{"formula": "spinel CdAl2O4", "sg": "Fd-3m, no. 227", "xc": "SevenNet-0+D3(BJ) (machine-learned potential)", "bulk modulus [GPa]": 183}
{"formula": "Fe2N3", "sg": "P-3m1", "xc": "PBEsol", "bulk modulus [GPa]": 243}